Simulation summary

formula; symmetry; system; method; remark; axial hyperfine parameter b of ⁹¹Zr (defined by A∥ = a + 2b) [MHz]
monoclinic ZrO2; P21/c; La on Zr's site next to a vacancy of O, charge +2, spin 1/2, on the O site with 3 Zr at a mean 2.09 Å, about C1 symmetry, nucleus: Zr with 7 O at 2.04 to 2.25 Å, 2.21 Å from the atom with the most spin; r2SCAN on HSE06 geometries; "the isotropic part lacks core polarization; in a test radical the isotropic part was over 25% off the all-electron value"; 0.55